Computed values

| Compound | Case | Method | Remark | Result |
|---|---|---|---|---|
| Si | substitutional rhodium, charge 0, spin 1/2, about C3v symmetry, nucleus: Si with 4 Si at 2.35 to 2.36 Å, 5.88 Å from the atom with the most spin, mean of 3 alike | HSE | sensitive to the k-mesh; the isotropic part lacks core polarization | ²⁹Si Fermi contact term -7.14 MHz; anisotropic ²⁹Si hyperfine constant b (A∥ = a + 2b) -1.31 MHz |
| gaseous CF3C≡CF | name: tetrafluoropropyne | B2GP-PLYP-D3(BJ)//ωB97X-D3(BJ) | not checked against measurements | vertical photodetachment energy of the anion 2.42 eV |
| H interstitial in 3:1:2 (In:Ga:Zn) amorphous In-Ga-Zn oxide | sample #2 (168 atoms), Fermi level at the CBM, relative to ½H2 | DD-PBE0 | a learned potential made the glass; the activation energy is too high, to judge by measurements; the highest saddle's energy is only estimated | formation plus migration energy for long-range diffusion, from the lowest-energy site, charge state +1 0.36 eV |
| gaseous CF3Cl | name: chlorotrifluoromethane | binary-encounter-Bethe (BEB) theory on Hartree-Fock orbitals with an ωB97M-V threshold | not checked against measurements | ⟨σ_ion v⟩ for Maxwellian electrons at kT_e = 2 eV 3.9e-17 m³/s; ⟨σ_ion v⟩ for Maxwellian electrons at kT_e = 3 eV 4.9e-16 m³/s; ⟨σ_ion v⟩ for Maxwellian electrons at kT_e = 5 eV 4.5e-15 m³/s; ⟨σ_ion v⟩ for Maxwellian electrons at kT_e = 10 eV 3.2e-14 m³/s |
| gas-phase dissociative electron attachment e⁻ + Rh(MeCp)(CO) → Rh(CO)⁻ + MeCp | - | r²SCAN-D4//ωB97X-D3(BJ) | not checked against measurements; a ground state's spin is unsure | thermodynamic energy threshold E_thr at 0 K 1.62 eV |
| In-Ga-Zn oxide (amorphous, 1:1:4 metal atomic ratio) | Ga atom (bonded to 4 O and 1 H; to 5 O without the defect; 1.85 Å from the defect) at an O vacancy holding one H (charge -1; as H on metal; the missing O was bonded to 1 In, 1 Ga and 2 Zn; nearest metals Zn at 1.6 Å, In at 1.6 Å, Zn at 2.1 Å, Zn at 2.4 Å and Ga at 2.9 Å) | HSE06 on r²SCAN geometries | such values missed their lab check; a learned potential made the glass; it may ionize in a larger cell; metals trap two of the electrons, and in HSE06 such forms are almost never as stable as charge +1 | gallium-71 quadrupolar coupling C_Q -19.2 MHz |
| an isolated pair of neutral F and Cs atoms | lowest electronic state found, the interaction energy over the bare nuclei's repulsion | scalar-relativistic r²SCAN | not checked against measurements | screening function at r = 1.8 Å -0.000759; screening function at r = 2 Å -0.00131 |
| GeF3⁻ formation from gaseous GeF3(NH2) by electron-induced dipolar dissociation with loss of NH2⁺ | - | ωB97M-V//ωB97X-D3(BJ) | not checked against measurements | thermodynamic energy threshold E_thr at 0 K 11.12 eV |